First-principles data

Within rev-vdW-DF2, Bi on Se's site in free-standing monolayer 2H-WSe2 (remark: not checked against measurements) is found to have a formation energy when neutral (from solid Bi and solid Se) of 2.44 eV.

freestanding 1T-ZrS2 monolayer with one Au adatom was studied in HSE06 (remark: depends on the cell's size; not checked against measurements), where its formation energy when neutral (from fcc Au) equals 1.98 eV.

Sb on S's site in free-standing monolayer 2H-MoS2 was studied in rev-vdW-DF2 (remark: not checked against measurements), where its formation energy when neutral (from solid Sb and α-S) equals 2.43 eV.

Within HSE06, an interstitial atom of Te sitting inside the free-standing GaTe monolayer (remark: the same atoms are lower as another defect; not checked against measurements) is found to have a formation energy when neutral (from solid Te) of 1.32 eV, a formation energy when neutral (Ga-rich) of 2.25 eV and a formation energy when neutral (Te-rich) of 1.32 eV.

Cr_Mo in free-standing monolayer 2H-MoTe2 was studied in HSE06 (remark: a hybrid suits the metal reservoir poorly; not checked against measurements), where its formation energy when neutral (from bcc Cr and bcc Mo) equals 0.95 eV.

Within HSE06, a vacancy of Pd in free-standing monolayer PdS2 (pentagonal) (remark: a hybrid suits the metal reservoir poorly; not checked against measurements) is found to have a formation energy when neutral (from fcc Pd) of 3.37 eV, a formation energy when neutral (S-rich) of 2.08 eV and a formation energy when neutral (Pd-rich) of 3.37 eV.

Within r2SCAN+rVV10, O_S in free-standing puckered monolayer GeS (remark: not checked against measurements) is found to have a formation energy when neutral (from O2 gas and α-S) of -1.50 eV.

Within rev-vdW-DF2, W on Mo's site beside a vacancy of Se in free-standing monolayer 2H-MoSe2 (remark: not checked against measurements) is found to have a formation energy when neutral (from bcc W, bcc Mo and solid Se) of 3.00 eV.

Within rev-vdW-DF2, Ge on Ga's site in free-standing monolayer GaS (remark: a lower bound, as the guest's own compounds aren't counted; not checked against measurements) is found to have a formation energy when neutral (Ga-rich, with Ge from diamond-structure Ge) of 1.87 eV and a formation energy when neutral (S-rich, with Ge from diamond-structure Ge) of 0.59 eV.

Within HSE06, Cr_S in free-standing monolayer 2H-WS2 (remark: a hybrid suits the metal reservoir poorly; not checked against measurements) is found to have a formation energy when neutral (from bcc Cr and α-S) of 3.67 eV.

rhenium atom replacing platinum in a free-standing 1T-PtSe2 monolayer was studied in HSE06 (remark: a hybrid suits the metal reservoir poorly; not checked against measurements), where its formation energy when neutral (from hcp Re and fcc Pt) equals 1.34 eV.

an interstitial atom of N sitting inside the free-standing WSi2N4 monolayer was studied in r2SCAN+rVV10 (remark: the same atoms are lower as another defect; not checked against measurements), where its formation energy when neutral (from N2 gas) equals 6.09 eV.

Cr adatom on free-standing monolayer h-BN was studied in HSE06 (remark: a hybrid suits the metal reservoir poorly; not checked against measurements), where its formation energy when neutral (from bcc Cr) equals 2.79 eV.

Within rev-vdW-DF2, a vacancy of O beside a vacancy of O in the same plane in free-standing monolayer SnO (remark: not checked against measurements) is found to have a formation energy when neutral (from O2 gas) of 7.79 eV, a formation energy when neutral (Sn-rich) of 2.54 eV and a formation energy when neutral (O-rich) of 7.79 eV.

S site substituted by O2 in free-standing 2D 1T-HfS2 was studied in r2SCAN+rVV10 (remark: not checked against measurements), where its formation energy when neutral (from O2 gas and α-S) equals -3.69 eV.

Within r2SCAN+rVV10, the Sb adatom defect in free-standing monolayer phosphorene (remark: not checked against measurements) is found to have a formation energy when neutral (from solid Sb) of 1.86 eV.

Within r2SCAN+rVV10, a vacancy of In beside a vacancy of Se in free-standing monolayer InSe (remark: not checked against measurements) is found to have a formation energy when neutral (from solid In and solid Se) of 4.10 eV, a formation energy when neutral (In-rich) of 2.91 eV and a formation energy when neutral (Se-rich) of 2.91 eV.

cadmium atom replacing tin in a free-standing 1T-SnS2 monolayer was studied in HSE06 (remark: a lower bound, as the guest's own compounds aren't counted; not checked against measurements), where its formation energy when neutral (Sn-rich, with Cd from hcp Cd) equals 1.77 eV and its formation energy when neutral (S-rich, with Cd from hcp Cd) equals 0.41 eV.